crystal; theory; remark; result
Pd(110)/AlAs(110) junction; r2SCAN+rVV10; this method failed a lab check: work of separation; work of separation 3.21 J/m²
Zn₂SnO₄(100) [spinel (110)]/YF₃(010) junction; r2SCAN+rVV10; -; "work of separation 1.19 J/m²; shortest distance across 1.98 Å; interface dipole 0.61 eV"
AlP(111)A/trigonal Pr₂O₃(0001) junction; r2SCAN+rVV10; -; "work of separation 2.08 J/m²; shortest distance across 1.83 Å; interface dipole 1.31 eV"
Pd₃Sn(110)/Bi(0001) junction; r2SCAN+rVV10; -; "work of separation 2.04 J/m²; shortest distance across 2.78 Å; contact potential 0.19 eV"
WSi₂(110)/Na₃As(0001) junction; r2SCAN+rVV10; this method failed a lab check: work of separation; work of separation 0.78 J/m²
FeP₂(010)/ZnSiO₃(110) junction; r2SCAN+rVV10; -; "work of separation 1.05 J/m²; shortest distance across 1.61 Å; interface dipole -0.36 eV"
Ti(0001)/CaGa₂As₂(101̄4) junction; r2SCAN+rVV10; this method failed a lab check: work of separation; work of separation 2.22 J/m²
Ta₂O₅(100) covered by Ga(010); r2SCAN+rVV10; this method failed a lab check: a work of adhesion's change between two substrates; "work of separation 0.69 J/m²; work of adhesion (at most twice the metal's surface energy) 0.69 J/m²; contact angle 119 degrees"
YNiBi(110)/La₂Zr₂O₇(110) junction; r2SCAN+rVV10; -; "work of separation 0.87 J/m²; shortest distance across 1.95 Å; interface dipole 1.71 eV"
GaP(110)/Gd₂O₃(110) junction; r2SCAN+rVV10; -; "work of separation 1.57 J/m²; shortest distance across 1.90 Å; interface dipole 2.94 eV"
LaRu₂(111)/SrCu₂O₂(100) junction; r2SCAN+rVV10; this method failed a lab check: work of separation; work of separation 2.22 J/m²
MgTe(101̄0)/GeSe(100) junction; r2SCAN+rVV10; -; "work of separation 0.38 J/m²; shortest distance across 2.84 Å; interface dipole 0.52 eV"
WSi₂(001)/Ir(111) junction; r2SCAN+rVV10; -; "work of separation 4.88 J/m²; shortest distance across 2.30 Å; contact potential -1.05 eV"
Lu₂O₃(100)/GeAsSe(001) junction; r2SCAN+rVV10; -; "work of separation 0.90 J/m²; shortest distance across 1.80 Å; interface dipole -0.89 eV"
IrGe₄(101̄1)/ZrN(100) junction; r2SCAN+rVV10; -; "work of separation 1.93 J/m²; shortest distance across 2.51 Å; contact potential 2.53 eV"
InSe(0001) (P6₃/mmc)/PbS(111) junction; r2SCAN+rVV10; -; "work of separation 0.27 J/m²; shortest distance across 3.51 Å; interface dipole 0.56 eV"
Pd(100)/Sb₂Se₃(100) junction; r2SCAN+rVV10; this method failed a lab check: work of separation; work of separation 2.28 J/m²
Ta₂B(001)/LaS(100) junction; r2SCAN+rVV10; -; "work of separation 2.15 J/m²; shortest distance across 3.09 Å; contact potential 3.51 eV"
P63/mmc MoS2(0001) on F-43m CdSe(111)A; r2SCAN+rVV10; -; "work of separation 0.33 J/m²; shortest distance across 3.11 Å; interface dipole -0.11 eV"
Ba₂ZrO₄(001)/Sr₃As₄(110) junction; r2SCAN+rVV10; -; "work of separation 0.66 J/m²; shortest distance across 2.44 Å; interface dipole -1.51 eV"
WS₂(0001)/KO(111) junction; r2SCAN+rVV10; -; "work of separation 0.32 J/m²; shortest distance across 3.09 Å; interface dipole 2.19 eV"
Pm-3m SrTiO3(100) on Fm-3m MgO(100); r2SCAN+rVV10; -; "work of separation 0.75 J/m²; shortest distance across 1.93 Å; interface dipole 0.41 eV"
V₂MoO₈(010)/KrF₂(101) junction; r2SCAN+rVV10; -; "work of separation 0.60 J/m²; shortest distance across 1.79 Å; interface dipole -0.94 eV"
SrMg₂Sb₂(0001)/GeSb₂Te₄(0001) junction; r2SCAN+rVV10; -; "work of separation 0.40 J/m²; shortest distance across 3.02 Å; interface dipole -0.07 eV"
CuAl(001)/VIr₃(100) junction; r2SCAN+rVV10; -; "work of separation 4.66 J/m²; shortest distance across 2.50 Å; contact potential -0.74 eV"
Cu₂ZnSiTe₄(001)/Mg₂NF(001) junction; r2SCAN+rVV10; -; "work of separation 0.97 J/m²; shortest distance across 1.95 Å; interface dipole 1.08 eV"
CuAlSe₂(110)/CaS(100) junction; r2SCAN+rVV10; -; "work of separation 0.61 J/m²; shortest distance across 2.30 Å; interface dipole 1.69 eV"
P41212 Ti5Si4(001) on I4/mmm Sr4P2O(001); r2SCAN+rVV10; this method failed a lab check: work of separation; work of separation 1.86 J/m²
P63/mmc PdTe(10-10) on R-3m RbTmS2(10-14); r2SCAN+rVV10; this method failed a lab check: work of separation; work of separation 0.35 J/m²
P63/mmc V2AlC(0001) on P41212 TeO2(101); r2SCAN+rVV10; this method failed a lab check: work of separation; work of separation 4.16 J/m²
Sn(110)/SnSe(100) (Pnma) junction; r2SCAN+rVV10; this method failed a lab check: work of separation; work of separation 0.46 J/m²
Si-ended RuSi(111) covered by Pb(111); r2SCAN+rVV10; -; "work of separation 1.27 J/m²; work of adhesion (at most twice the metal's surface energy) 0.93 J/m²; contact angle 0 degrees; spacing 2.28 Å"